First-principles data

a bilayer of α-In2Se3 (fourfold side down) on α-In2Se3 (fourfold side up) midway between AcBbA BcCaB and AcBbA CaAbC stacking, at -1% biaxial strain, sites lettered from the bottom, anions in capitals
functional: HSE06-D3(BJ) on r2SCAN+rVV10 geometries
remark: not checked against measurements; a layer's own planes slip at some shifts, so it may keep its form only by symmetry; sensitive to the layer spacing, which this method didn't relax
stacking energy relative to AcBbA BcCaB: 28.00 meV per unit cell

bilayer of α-In2Se3-type Ga2Se3 (fourfold side down) on α-In2Se3-type Ga2Se3 (fourfold side up) in AcBbA AbBcA stacking, anion positions in capital letters, lowest atomic plane first
functional: DFT (LDA)
remark: not checked against measurements
stacking energy relative to AcBbA BcCaB: 63.38 meV per unit cell
interlayer distance between facing atomic planes: 3.853 Å